DFT results

SmSbSe (space group P4/nmm) was studied in r²SCAN+rVV10, where its density equals 7.48 g/cm3, its E_hull (compound itself excluded from the hull) equals -68 meV atom⁻¹ and its D(EF) equals 0.07 per eV per atom.
Within DFT-PBE, Nb₂Ru₃Ge₂ (space group #160) is found to have a density of 9.33 g/cm3 and a cohesive energy of the solid of 6.35 eV/atom.
Within DFT-PBE, MgIrPdAl (space group F-43m) is found to have an average volume per atom of 14.7 Å³/atom.
Within DFT-PBE, Al₃CrO₆ (space group #155) is found to have a shear modulus of 137 GPa and an elastic modulus of 342 GPa.